## Mo₃Al in Pm3̄n, no. 223, La solute, rich limits from the elemental reference phases or the onset of spontaneous vacancy formation, neglecting secondary compound phases
optB86b-vdW on r2SCAN geometries results
remark: the same calculation in r2SCAN missed its lab check
activation energy for Mo-vacancy-mediated diffusion at equilibrium under Mo-rich conditions, referenced to the most stable site: 5.43 eV
activation energy for Mo-vacancy-mediated diffusion at equilibrium under Al-rich conditions, referenced to the most stable site: 5.12 eV